- B1 magnesia, interstitial O, charge -1, spin 1/2, about D3d symmetry, nucleus: Mg with 6 O at 2.11 to 2.17 Å, 2.63 Å from the atom with the most spin, mean of 2 alike: r2SCAN on HSE06 geometries (remark: this charge is never the stable one; the isotropic part lacks core polarization) isotropic ²⁵Mg hyperfine coupling a 0.72 MHz, axial ²⁵Mg hyperfine coupling b (A∥ = a + 2b) -0.22 MHz
- α-quartz silicon dioxide in P3_221, B substitutional on Si next to a Mg substitutional on Si, charge 0, spin 1/2, about C1 symmetry, nucleus: Mg with 4 O at 1.82 to 2.25 Å, part of the defect, 2.12 Å from the atom with the most spin: DD-PBE0 on HSE06 geometries (remark: the isotropic part lacks core polarization) isotropic ²⁵Mg hyperfine coupling a 1.83 MHz, axial ²⁵Mg hyperfine coupling b (A∥ = a + 2b) -0.24 MHz
- α-aluminium oxide, Mg substitutional on Al, charge 0, spin 1/2, about C1 symmetry, nucleus: Mg with 6 O at 1.90 to 2.34 Å, part of the defect, 2.34 Å from the atom with the most spin: HSE06 (remark: the isotropic part lacks core polarization) isotropic ²⁵Mg hyperfine coupling a 2.41 MHz, axial ²⁵Mg hyperfine coupling b (A∥ = a + 2b) -0.40 MHz
- c-elemental silicon, Mg substitutional, charge -1, spin 1/2, about C3v symmetry, nucleus: Mg with 4 Si at 2.49 to 2.66 Å, part of the defect, 2.66 Å from the atom with the most spin: DD-PBE0 on HSE06 geometries (remark: the isotropic part lacks core polarization) isotropic ²⁵Mg hyperfine coupling a 2.14 MHz, axial ²⁵Mg hyperfine coupling b (A∥ = a + 2b) -2.74 MHz
- wurtzite ZnO in P63mc, Mg on Zn's site next to a vacancy of Zn, charge -1, spin 1/2, about Cs symmetry, nucleus: Mg with 4 O at 1.88 to 1.98 Å, part of the defect, 3.36 Å from the atom with the most spin: PBEsol on HSE06 geometries (remark: the isotropic part lacks core polarization) isotropic ²⁵Mg hyperfine coupling a 0.19 MHz, axial ²⁵Mg hyperfine coupling b (A∥ = a + 2b) -0.03 MHz
- beta-trisilicon tetranitride in P6_3/m, Mg substitutional on Si next to a N vacancy defect, charge -2, spin 1/2, on the N site with 3 Si at a mean 1.73 Å, about Cs symmetry, nucleus: Mg with 3 N at 1.99 to 2.00 Å, part of the defect, 2.72 Å from the atom with the most spin: HSE06 (remark: the isotropic part lacks core polarization) isotropic ²⁵Mg hyperfine coupling a 1.69 MHz, axial ²⁵Mg hyperfine coupling b (A∥ = a + 2b) -1.09 MHz
- β-gallia, Mg substitutional on Ga, charge +1, spin 1, on the Ga site with 6 O at a mean 2.00 Å, about C1 symmetry, nucleus: Mg with 6 O at 1.99 to 2.15 Å, part of the defect, 2.15 Å from the atom with the most spin: DD-PBE0 on HSE06 geometries (remark: the isotropic part lacks core polarization) isotropic ²⁵Mg hyperfine coupling a 1.59 MHz, axial ²⁵Mg hyperfine coupling b (A∥ = a + 2b) 0.12 MHz
- rutile stannic oxide in P4_2/mnm, Mg substitutional on Sn, charge 0, spin 1, about C2v symmetry, nucleus: Mg with 6 O at 2.01 to 2.22 Å, part of the defect, 2.22 Å from the atom with the most spin: r2SCAN on HSE06 geometries (remark: the isotropic part lacks core polarization) isotropic ²⁵Mg hyperfine coupling a 1.45 MHz, axial ²⁵Mg hyperfine coupling b (A∥ = a + 2b) 0.08 MHz
- 4H-carborundum in P6_3mc, Mg substitutional on Si next to H in an interstitial position, 4H polytype, charge +1, spin 1, on the quasi-cubic site of Si, about Cs symmetry, nucleus: Mg with 4 C at 2.10 to 2.16 Å, part of the defect, 2.13 Å from the atom with the most spin: r2SCAN on HSE06 geometries (remark: the isotropic part lacks core polarization) isotropic ²⁵Mg hyperfine coupling a 6.81 MHz, axial ²⁵Mg hyperfine coupling b (A∥ = a + 2b) 1.37 MHz
- monoclinic hafnium dioxide in P2_1/c, Mg substitutional on Hf next to an O vacancy defect, charge +1, spin 1/2, on the O site with 3 Hf at a mean 2.08 Å, about C1 symmetry, nucleus: Mg with 6 O at 2.07 to 2.18 Å, part of the defect, 2.18 Å from the atom with the most spin: HSE06 (remark: this charge is never the stable one; the isotropic part lacks core polarization) isotropic ²⁵Mg hyperfine coupling a 2.46 MHz, axial ²⁵Mg hyperfine coupling b (A∥ = a + 2b) -0.33 MHz